Compound	Symmetry	Case	Method	Result
Lu2PdAl	Fm-3m	-	r²SCAN	Fermi-level density of states normalized to its average on the fuller side 0.81; avg. density of states g(E) (fuller side) 0.69 per eV per atom
Ba2ZnAl3Si4	P-4m2	no spin	r²SCAN	heat of formation -0.31 eV atom⁻¹
BOF	Pca2_1	-	HSE	calculated minimum direct band gap 11.19 eV
NbVO2	Cmmm	-	r²SCAN	maximum local magnetic moment 1.31 μ_B; J_s 0.00 T; abs(P(E_F)) 0.0 %